At the DFT (PBEsol) level, tetragonal perovskite BaTiO<sub>3</sub> (+0.5% (001) biaxial strain) shows an ε<sub>⊥</sub> (normal to the (001) plane) of -0.638 %. At the r2SCAN meta-GGA level, famatinite Cu3SbS4 (I-42m) (+1% biaxial strain in the (001) plane) shows an ε<sub>⊥</sub> (normal to the (001) plane) of -1.328 %. At the r2SCAN meta-GGA level, Sn<sub>2</sub>Ge<sub>3</sub>SSe<sub>4</sub> (Cm, no. 8) (+0.5% (001) biaxial strain) shows an ε<sub>⊥</sub> (normal to the (001) plane) of -0.433 %. According to DFT (PBEsol), body-centered tetragonal ZnO (+1% (001) biaxial strain) has an ε<sub>⊥</sub> (normal to the (001) plane) of -1.034 %. According to DFT (PBEsol), the zirconium hafnium oxide Zr<sub>3</sub>HfO<sub>8</sub> (P-4m2, no. 115) (+0.75% (001) biaxial strain) has an ε<sub>⊥</sub> (normal to the (001) plane) of -0.301 %. According to DFT (PBE), the strontium titanium ruthenium oxide Sr<sub>2</sub>TiRuO<sub>6</sub> (P4/mbm, no. 127) (+2% (001) biaxial strain) has an ε<sub>⊥</sub> (normal to the (001) plane) of -1.281 %. At the r2SCAN meta-GGA level, the barium lead tin oxide Ba<sub>2</sub>PbSnO<sub>6</sub> (P4/mmm, no. 123) (-0.5% (001) biaxial strain) shows an ε<sub>⊥</sub> (normal to the (001) plane) of 0.289 %. According to PBE+D3(BJ), Ge<sub>2</sub>CO<sub>2</sub> (I-4m2, no. 119) (-0.5% (001) biaxial strain) has an ε<sub>⊥</sub> (normal to the (001) plane) of 0.750 %. At the DFT (PBEsol) level, pre-perovskite PbTiO<sub>3</sub> (I4/m, no. 87) (+2% (001) biaxial strain) shows an ε<sub>⊥</sub> (normal to the (001) plane) of -0.980 %. At the DFT (PBEsol) level, ZrTa7C8 (I4/mmm) (+2.4% biaxial strain in the (001) plane) shows an ε<sub>⊥</sub> (normal to the (001) plane) of -0.762 %. At the DFT (PBE) level, the strontium vanadium niobium oxide Sr<sub>2</sub>VNbO<sub>6</sub> (P4/mmm, no. 123) (-1.5% (001) biaxial strain) shows an ε<sub>⊥</sub> (normal to the (001) plane) of 0.910 %. At the DFT (PBEsol) level, RuPdZnPb intermetallic (P4mm, no. 99) (+0.8% (001) biaxial strain) shows an ε<sub>⊥</sub> (normal to the (001) plane) of -0.836 %. According to r2SCAN meta-GGA, rutile RuO<sub>2</sub> (+1.2% (001) biaxial strain) has an ε<sub>⊥</sub> (normal to the (001) plane) of -0.873 %. At the DFT (PBEsol) level, CuAu-ordered Ga2AsP (P-4m2) (-1.5% biaxial strain in the (001) plane) shows an ε<sub>⊥</sub> (normal to the (001) plane) of 1.328 %. At the DFT (PBE) level, CoNiSi4 (P4/mmm) (-3.6% biaxial strain in the (001) plane) shows an ε<sub>⊥</sub> (normal to the (001) plane) of 4.673 %. At the DFT (PBEsol) level, AgO (P42/mmc) (+0.75% biaxial strain in the (001) plane) shows an ε<sub>⊥</sub> (normal to the (001) plane) of -0.774 %. According to DFT (PBEsol), γ-Nb4N3 (I4/mmm) (+1% biaxial strain in the (001) plane) has an ε<sub>⊥</sub> (normal to the (001) plane) of -0.439 %. At the DFT (PBE) level, Sn5STe4 (I4/mmm) (+0.5% biaxial strain in the (001) plane) shows an ε<sub>⊥</sub> (normal to the (001) plane) of -0.042 %. According to DFT (PBEsol), HfZrGe<sub>2</sub>O<sub>8</sub> (I-4, no. 82) (-0.75% (001) biaxial strain) has an ε<sub>⊥</sub> (normal to the (001) plane) of 0.639 %. According to DFT (PBEsol), RhNiAl<sub>2</sub> intermetallic (P4/mmm, no. 123) (-1.2% (001) biaxial strain) has an ε<sub>⊥</sub> (normal to the (001) plane) of 1.671 %. At the DFT (PBEsol) level, MnFeNi<sub>6</sub> intermetallic (P4/mmm, no. 123) (-3% (001) biaxial strain) shows an ε<sub>⊥</sub> (normal to the (001) plane) of 3.225 %. At the DFT (PBEsol) level, delta′-Ti<sub>2</sub>N (-1% (001) biaxial strain) shows an ε<sub>⊥</sub> (normal to the (001) plane) of 0.577 %. According to DFT (PBEsol), the tungsten molybdenum oxide WMoO<sub>6</sub> (P4cc, no. 103) (-1.6% (001) biaxial strain) has an ε<sub>⊥</sub> (normal to the (001) plane) of 0.722 %. At the r2SCAN meta-GGA level, the yttrium tantalum oxide YTaO<sub>4</sub> (I-4m2, no. 119) (+2.4% (001) biaxial strain) shows an ε<sub>⊥</sub> (normal to the (001) plane) of -2.704 %. At the DFT (PBE) level, paramelaconite (Cu<sub>4</sub>O<sub>3</sub>) (-1.5% (001) biaxial strain) shows an ε<sub>⊥</sub> (normal to the (001) plane) of 1.544 %. According to DFT (PBEsol), the sodium vanadium oxide Na<sub>3</sub>VO<sub>4</sub> (I-42m, no. 121) (+0.8% (001) biaxial strain) has an ε<sub>⊥</sub> (normal to the (001) plane) of -1.070 %. According to DFT (PBE), the barium strontium aluminum germanide BaSrAl<sub>7</sub>Ge (P4mm, no. 99) (+2% (001) biaxial strain) has an ε<sub>⊥</sub> (normal to the (001) plane) of -1.410 %. According to DFT (PBE), Fe2Co3Pt3 (P-4m2) (+1.6% biaxial strain in the (001) plane) has an ε<sub>⊥</sub> (normal to the (001) plane) of -1.874 %. At the DFT (PBEsol) level, rutile NiF<sub>2</sub> (+2.4% (001) biaxial strain) shows an ε<sub>⊥</sub> (normal to the (001) plane) of -2.173 %. According to DFT (PBEsol), Mn<sub>2</sub>Fe<sub>2</sub>Co<sub>10</sub>NiPd (I4/mmm, no. 139) (+1% (001) biaxial strain) has an ε<sub>⊥</sub> (normal to the (001) plane) of -1.162 %. According to r2SCAN meta-GGA, Cu2ZnGeTe4 (I-42m) (+1% biaxial strain in the (001) plane) has an ε<sub>⊥</sub> (normal to the (001) plane) of -1.145 %. According to r2SCAN meta-GGA, the copper oxide CuO (P4<sub>2</sub>/mmc, no. 131) (+0.8% (001) biaxial strain) has an ε<sub>⊥</sub> (normal to the (001) plane) of -0.566 %.